DFT results

DFT (LDA) predicts that ordered Fe3Ga2Si1.5Ge2.5 (Amm2) (remark: doubtful: it includes the strain energy of another functional's geometry) has a mixing energy relative to Fe3Ga2Si4 and Fe3Ga2Ge4 in the Cmcm structure of -20.60 meV per atom.